compound & symmetry & theory & volume [Å3/atom] \\
\hline
Pt2NiAl3 & No. 160 & DFT-r2SCAN & 16 \\